Crystal & Case & Method & Remark & Result \\
\hline
nitrogen substituting for oxygen in amorphous indium gallium oxide with In:Ga = 1:1 & O site, first shell in the undefected cell: 2 Ga at 1.82, 2.01 Å + 2 In at 2.16, 2.20 Å & HSE06 (relaxed in HSE06) & a learned potential made the glass; not checked against measurements, and a related check on crystals missed; one site in one model & (+/0) level's depth below the conduction band minimum -0.39 eV; (+/0) level relative to the valence band maximum 3.02 eV \\
O-site N dopant in amorphous InGaZnO (In/Ga/Zn = 1/1/2) & O site, first coordination shell in the undefected structure: 2 Zn (1.92, 1.95 Å) + 1 In (2.11 Å) & HSE06 & a learned potential made the glass; not checked against measurements, and a related check on crystals missed; a single hole may be bound too weakly; one site in one model & (0/-) level's depth below the conduction band minimum 0.76 eV; (0/-) level relative to the valence band maximum 1.72 eV \\
interstitial H in amorphous InGaZnO4 of low density (4.75 g/cm³) & mean over sites & HSE06 & a learned potential made the glass; not checked against measurements; the RPA puts such levels lower in energy & E$_{c}$ − E(+1/-1) (q = -1: hydride only) -0.57 eV \\
self-trapped holes (a peroxide at charge +2) in amorphous In-Ga-Zn oxide (In:Ga:Zn = 1:3:6) & on atoms within a few Å of an O site at the top of the valence band, originally bonded to Zn at 1.96 Å, Zn at 1.96 Å, Zn at 2.02 Å, Zn at 2.04 Å & HSE06 (relaxed in HSE06) & a learned potential made the glass; not checked against measurements, and a related check on crystals missed; one site in one model; a lower form of another sort isn't counted & (2+/+) level's depth below the conduction band minimum 1.29 eV; (+/0) level's depth below the conduction band minimum 2.14 eV; (2+/+) level relative to the valence band maximum 1.29 eV; (+/0) level relative to the valence band maximum 0.45 eV \\
interstitial O$_{2}$ in amorphous In-Zn-O (In:Zn = 2:1) & site next to a void, relaxing at q = 0 to triplet O$_{2}$ with no O–metal bonds & HSE06 & a learned potential made the glass; not checked against measurements, and a related check on crystals missed; one site in one model & (0/2-) level's depth below the conduction band minimum 0.64 eV; (0/-) level's depth below the conduction band minimum 0.75 eV; (-/2-) level's depth below the conduction band minimum 0.53 eV \\
O-site N dopant in amorphous InGaZnO (In/Ga/Zn = 2/1/2) & O site, first shell in the undefected cell: 2 Zn at 1.93, 1.93 Å + 2 In at 2.16, 2.22 Å & DD-PBE0 & a learned potential made the glass; not checked against measurements, and a related check on crystals missed; a single hole may be bound too weakly; one site in one model & (+/0) level's depth below the conduction band minimum 1.26 eV; (0/-) level's depth below the conduction band minimum 1.38 eV; (+/0) level relative to the valence band maximum 1.89 eV; (0/-) level relative to the valence band maximum 1.77 eV \\
H at an interstitial site in amorphous In-Ga-Zn oxide (In:Ga:Zn = 3:1:2 at. ratio) & structure 5, 168 atoms per cell & DD-PBE0 & a learned potential made the glass; not checked against measurements & level depth E$_{C}$ − ε(+1/-1) with each charge at its own most stable site (charge -1 limited to the hydride form) -0.70 eV; energy of the conduction band minimum relative to the (+1/-1) transition level, between each charge state's most favourable site -0.49 eV \\
H at an interstitial site in amorphous In-Ga-Zn oxide (In:Ga:Zn = 1:4:1 at. ratio) & mean across sites & r²SCAN & a learned potential made the glass; not checked against measurements; the RPA puts such levels lower in energy; some of its traps are shallow in r2SCAN, and may ionise in a larger cell & (+/-) level's depth below the conduction band minimum -0.57 eV; thermodynamic transition level ε(+1/-1) measured downwards from the CBM, after any downhill hop in each charge state -0.58 eV \\
O-site Cl dopant in amorphous InGaZnO (In/Ga/Zn = 3/2/1) & O site, first shell in the undefected cell: 2 Ga at 1.88, 1.89 Å + 2 In at 2.25, 2.29 Å & HSE06 & a learned potential made the glass; not checked against measurements; one site in one model & (+/-) level's depth below the conduction band minimum -0.25 eV \\
single-layer h-BN (no substrate) with Al_B next to V_N & - & r2SCAN+rVV10+SOC & the conduction band edge is a weakly bound state; such values missed their lab check & (+/0) level's depth below the conduction band minimum 4.04 eV; (0/-) level's depth below the conduction band minimum 1.36 eV \\
a-Ga$_{2}$O$_{3}$:O_i & where at net charge 0 the defect is a peroxide dumbbell, its two O ends bound to Ga at 1.89/2.02 Å and 1.88/2.05 Å respectively & r²SCAN & a learned potential made the glass; not checked against measurements, and a related check on crystals missed; the RPA puts such levels lower in energy; one site in one model & (0/2-) level's depth below the conduction band minimum 1.48 eV \\
N on O's site in amorphous In-Ga-Zn oxide (In:Ga:Zn = 3:1:1) & at an O site originally bonded to Zn at 1.92 Å, In at 2.06 Å, In at 2.08 Å & r²SCAN & a learned potential made the glass; not checked against measurements, and a related check on crystals missed; a single hole may be bound too weakly; one site in one model & (+/0) level's depth below the conduction band minimum 0.71 eV; (0/-) level's depth below the conduction band minimum 0.38 eV; (+/0) level relative to the valence band maximum 0.39 eV; (0/-) level relative to the valence band maximum 0.73 eV \\
H interstitial in an amorphous In-Zn mixed oxide (In:Zn = 5:1 by moles of metal) & mean of the samples & r²SCAN & a learned potential made the glass; not checked against measurements; the RPA puts such levels lower in energy; some of its traps are shallow in r2SCAN, and may ionise in a larger cell & energy of the conduction band minimum relative to the (+1/-1) transition level, between each charge state's most favourable site -1.02 eV \\
N on O's site in amorphous In-Zn oxide (In:Zn = 1:1) & at an O site originally bonded to Zn at 1.92 Å, Zn at 1.96 Å, Zn at 2.04 Å, In at 2.21 Å & r²SCAN & a learned potential made the glass; not checked against measurements, and a related check on crystals missed; a single hole may be bound too weakly; one site in one model; includes a lasting rearrangement of the glass & (+/0) level's depth below the conduction band minimum -0.02 eV; (+/0) level relative to the valence band maximum 0.92 eV \\
O vacancy in amorphous In–Ga–O with a cation ratio In:Ga of 1:2 & structure 2, 180 atoms per cell & HSE06 (relaxed in HSE06) & a learned potential made the glass; not checked against measurements; the RPA puts such levels lower in energy; corrected for the glass's own relaxation & energy of the conduction band minimum relative to the (+2/0) transition level, between each charge state's most favourable site 0.04 eV \\
an interstitial O2 molecule in amorphous In-Ga-Zn oxide (In:Ga:Zn = 5:1:6) & at a site beside a void where it rests at charge 0 as a triplet O2 molecule, with O bonded to Zn at 2.27 Å, and O bonded to no metal & HSE06 (relaxed in HSE06) & a learned potential made the glass; not checked against measurements, and a related check on crystals missed; one site in one model & (0/2-) level's depth below the conduction band minimum 0.55 eV; (0/-) level's depth below the conduction band minimum 0.69 eV; (-/2-) level's depth below the conduction band minimum 0.41 eV \\
nitrogen substituting for oxygen in amorphous indium gallium oxide with In:Ga = 2:1 & O site, first coordination shell in the undefected structure: 2 Ga (1.85, 1.87 Å) + 1 In (2.30 Å) & DD-PBE0 & a learned potential made the glass; not checked against measurements, and a related check on crystals missed; a single hole may be bound too weakly; one site in one model; may include the glass's own relaxation & (+/0) level's depth below the conduction band minimum 1.05 eV; (0/-) level's depth below the conduction band minimum 0.59 eV; (+/0) level relative to the valence band maximum 2.12 eV; (0/-) level relative to the valence band maximum 2.57 eV \\
H at an interstitial site in amorphous In-Ga-Zn oxide (In:Ga:Zn = 1:1:4 at. ratio) & structure 1, 156 atoms per cell & r²SCAN & a learned potential made the glass; not checked against measurements; the RPA puts such levels lower in energy; the trap may ionise in a larger cell & energy of the conduction band minimum relative to the (+1/-1) transition level, between each charge state's most favourable site -0.66 eV \\
interstitial O$_{2}$ in amorphous In-Ga-O (In:Ga = 3:1) & site: beside a void, form at q = 0: triplet O$_{2}$, metal bonds: none on the first O, In at 2.49 Å on the second O & HSE06 & a learned potential made the glass; not checked against measurements, and a related check on crystals missed; one site in one model & (0/2-) level's depth below the conduction band minimum 0.10 eV; (0/-) level's depth below the conduction band minimum 0.28 eV; (-/2-) level's depth below the conduction band minimum -0.07 eV \\
N on O's site in amorphous In-Ga oxide (In:Ga = 1:5) & at an O site originally bonded to Ga at 1.85 Å, Ga at 1.86 Å, In at 2.18 Å & DD-PBE0 & a learned potential made the glass; not checked against measurements, and a related check on crystals missed; a single hole may be bound too weakly; one site in one model & (+/0) level's depth below the conduction band minimum 1.22 eV; (0/-) level's depth below the conduction band minimum 1.01 eV; (+/0) level relative to the valence band maximum 2.76 eV; (0/-) level relative to the valence band maximum 2.97 eV \\
N on O's site in amorphous In-Zn oxide (In:Zn = 1:5) & at an O site originally bonded to Zn at 2.00 Å, Zn at 2.11 Å, In at 2.15 Å, In at 2.21 Å & HSE06 & a learned potential made the glass; not checked against measurements, and a related check on crystals missed; a single hole may be bound too weakly; one site in one model & (+/0) level's depth below the conduction band minimum 0.26 eV; (0/-) level's depth below the conduction band minimum 0.49 eV; (+/0) level relative to the valence band maximum 1.93 eV; (0/-) level relative to the valence band maximum 1.69 eV \\
F on O's site in amorphous In-Ga-Zn oxide (In:Ga:Zn = 4:2:3) & at an O site originally bonded to Ga at 1.88 Å, Zn at 2.05 Å, Zn at 2.06 Å, In at 2.41 Å & DD-PBE0 & a learned potential made the glass; not checked against measurements; one site in one model & (+/-) level's depth below the conduction band minimum -0.25 eV \\
H at an interstitial site in amorphous In-Ga-Zn oxide (In:Ga:Zn = 2:2:1 at. ratio) & structure 2, 168 atoms per cell & HSE06 (relaxed in HSE06) & a learned potential made the glass; not checked against measurements; the RPA puts such levels lower in energy & level depth E$_{C}$ − ε(+1/-1) with each charge at its own most stable site (charge -1 limited to the hydride form) -0.74 eV; energy of the conduction band minimum relative to the (+1/-1) transition level, between each charge state's most favourable site -0.58 eV \\
Cl on O's site in amorphous Ga-Zn oxide (Ga:Zn = 2:1) & at an O site originally bonded to Ga at 1.84 Å, Ga at 1.86 Å, Ga at 1.87 Å & r²SCAN & a learned potential made the glass; not checked against measurements; one site in one model; the ion has left its site, so it's more like an interstitial near a neutral vacancy & (+/-) level's depth below the conduction band minimum 0.31 eV \\